Simulation summary

isolated Sb⁰–Pt⁰ atom pair, lowest electronic state identified by scalar-relativistic r2SCAN → energy gap between the two lowest electronic configurations found at 2.2 Å 0.92 eV
isolated Cl⁰–Hg⁰ atom pair, lowest electronic state identified by scalar-relativistic r2SCAN → energy gap between the two lowest electronic configurations found at 0.3 Å 0.26 eV, energy gap between the two lowest electronic configurations found at 0.35 Å 0.10 eV, energy gap between the two lowest electronic configurations found at 0.4 Å 0.10 eV, energy gap between the two lowest electronic configurations found at 0.45 Å 0.67 eV, energy gap between the two lowest electronic configurations found at 0.5 Å 0.71 eV, energy gap between the two lowest electronic configurations found at 0.6 Å 0.18 eV
an isolated pair of neutral Lu and W atoms, lowest electronic state found by scalar-relativistic r2SCAN → energy gap between the two lowest electronic configurations found at 1.5 Å 0.93 eV, energy gap between the two lowest electronic configurations found at 1.6 Å 0.28 eV, energy gap between the two lowest electronic configurations found at 1.8 Å 0.57 eV, energy gap between the two lowest electronic configurations found at 2 Å 0.72 eV, energy gap between the two lowest electronic configurations found at 2.2 Å 0.27 eV
isolated Li⁰–Tc⁰ atom pair, lowest electronic state identified by scalar-relativistic r2SCAN → energy gap between the two lowest electronic configurations found at 0.1 Å 0.17 eV, energy gap between the two lowest electronic configurations found at 0.125 Å 0.16 eV, energy gap between the two lowest electronic configurations found at 0.15 Å 0.11 eV, energy gap between the two lowest electronic configurations found at 0.2 Å 0.47 eV, energy gap between the two lowest electronic configurations found at 0.25 Å 0.83 eV, energy gap between the two lowest electronic configurations found at 0.3 Å 0.14 eV
an isolated pair of neutral Ca and Hg atoms, lowest electronic state found by scalar-relativistic r2SCAN → energy gap between the two lowest electronic configurations found at 0.3 Å 0.96 eV, energy gap between the two lowest electronic configurations found at 0.45 Å 0.23 eV, energy gap between the two lowest electronic configurations found at 0.5 Å 0.54 eV, energy gap between the two lowest electronic configurations found at 0.6 Å 0.53 eV, energy gap between the two lowest electronic configurations found at 1.4 Å 0.75 eV, energy gap between the two lowest electronic configurations found at 1.5 Å 0.44 eV
isolated Sc⁰–Pd⁰ atom pair, lowest electronic state identified by scalar-relativistic r2SCAN → energy gap between the two lowest electronic configurations found at 0.45 Å 0.89 eV, energy gap between the two lowest electronic configurations found at 0.5 Å 0.41 eV, energy gap between the two lowest electronic configurations found at 0.6 Å 0.29 eV, energy gap between the two lowest electronic configurations found at 0.9 Å 1 eV, energy gap between the two lowest electronic configurations found at 1 Å 0.88 eV, energy gap between the two lowest electronic configurations found at 1.1 Å 0.66 eV
an isolated pair of neutral Si and Xe atoms, lowest electronic state found by scalar-relativistic r2SCAN → energy gap between the two lowest electronic configurations found at 0.6 Å 0.02 eV, energy gap between the two lowest electronic configurations found at 0.7 Å 0.02 eV, energy gap between the two lowest electronic configurations found at 0.8 Å 0.04 eV, energy gap between the two lowest electronic configurations found at 0.9 Å 0.13 eV, energy gap between the two lowest electronic configurations found at 1 Å 0.70 eV
an isolated pair of neutral Nb and Ag atoms, lowest electronic state found by scalar-relativistic r2SCAN → energy gap between the two lowest electronic configurations found at 1.3 Å 0.06 eV, energy gap between the two lowest electronic configurations found at 1.4 Å 0.06 eV, energy gap between the two lowest electronic configurations found at 1.5 Å 0.11 eV, energy gap between the two lowest electronic configurations found at 1.6 Å 0.11 eV, energy gap between the two lowest electronic configurations found at 1.8 Å 0.08 eV, energy gap between the two lowest electronic configurations found at 2 Å 0.12 eV
isolated He⁰–Ni⁰ atom pair, lowest electronic state identified by scalar-relativistic r2SCAN → energy gap between the two lowest electronic configurations found at 1.1 Å 0.88 eV, energy gap between the two lowest electronic configurations found at 1.2 Å 0.47 eV, energy gap between the two lowest electronic configurations found at 1.3 Å 0.20 eV, energy gap between the two lowest electronic configurations found at 1.4 Å 0.03 eV, energy gap between the two lowest electronic configurations found at 1.5 Å 0.08 eV, energy gap between the two lowest electronic configurations found at 1.6 Å 0.15 eV
isolated He⁰–Mn⁰ atom pair, lowest electronic state identified by scalar-relativistic r2SCAN → energy gap between the two lowest electronic configurations found at 0.9 Å 0.33 eV, energy gap between the two lowest electronic configurations found at 1 Å 0.42 eV, energy gap between the two lowest electronic configurations found at 1.1 Å 0.36 eV, energy gap between the two lowest electronic configurations found at 1.2 Å 0.16 eV, energy gap between the two lowest electronic configurations found at 1.3 Å 0.38 eV, energy gap between the two lowest electronic configurations found at 1.4 Å 0.48 eV
an isolated pair of neutral Li and Re atoms, lowest electronic state found by scalar-relativistic r2SCAN → energy gap between the two lowest electronic configurations found at 0.4 Å 0.99 eV, energy gap between the two lowest electronic configurations found at 0.45 Å 0.96 eV, energy gap between the two lowest electronic configurations found at 0.5 Å 0.88 eV, energy gap between the two lowest electronic configurations found at 0.6 Å 0.85 eV, energy gap between the two lowest electronic configurations found at 0.7 Å 0.91 eV, energy gap between the two lowest electronic configurations found at 0.8 Å 0.91 eV
isolated Ar⁰–Ge⁰ atom pair, lowest electronic state identified by scalar-relativistic r2SCAN → energy gap between the two lowest electronic configurations found at 2.8 Å 0.60 eV
isolated Fe⁰–Pd⁰ atom pair, lowest electronic state identified by scalar-relativistic r2SCAN → energy gap between the two lowest electronic configurations found at 1.4 Å 0.43 eV, energy gap between the two lowest electronic configurations found at 1.5 Å 0.92 eV, energy gap between the two lowest electronic configurations found at 1.6 Å 0.88 eV, energy gap between the two lowest electronic configurations found at 1.8 Å 0.74 eV, energy gap between the two lowest electronic configurations found at 2 Å 0.50 eV
isolated Cr⁰–In⁰ atom pair, lowest electronic state identified by scalar-relativistic r2SCAN → energy gap between the two lowest electronic configurations found at 2.6 Å 0.20 eV
isolated S⁰–Fe⁰ atom pair, lowest electronic state identified by scalar-relativistic r2SCAN → energy gap between the two lowest electronic configurations found at 0.4 Å 0.38 eV, energy gap between the two lowest electronic configurations found at 0.45 Å 0.48 eV, energy gap between the two lowest electronic configurations found at 0.7 Å 0.28 eV, energy gap between the two lowest electronic configurations found at 1 Å 0.79 eV, energy gap between the two lowest electronic configurations found at 1.1 Å 0.48 eV, energy gap between the two lowest electronic configurations found at 1.2 Å 0.36 eV
an isolated pair of neutral K and Co atoms, lowest electronic state found by scalar-relativistic r2SCAN → energy gap between the two lowest electronic configurations found at 0.2 Å 0.14 eV, energy gap between the two lowest electronic configurations found at 0.25 Å 0.70 eV, energy gap between the two lowest electronic configurations found at 0.45 Å 0.92 eV, energy gap between the two lowest electronic configurations found at 0.5 Å 0.37 eV, energy gap between the two lowest electronic configurations found at 1.4 Å 0.66 eV, energy gap between the two lowest electronic configurations found at 1.5 Å 0.05 eV